compound & symmetry & case & method & remark & result \\
\hline
monoclinic Zr2PdSe6(001) surface & C2/m & 10.1 Å thick layer & BEEF-vdW & - & electronic density of states near the Fermi level (within about 0.2 eV) 0.662 states/eV per atom \\
orthorhombic WMoCrC3 & Amm2 & - & GGA-PBEsol & doubtful: it relaxed to a cell whose proportions differ from the given one's by over 8% & V/N 9.6 Å³ per atom \\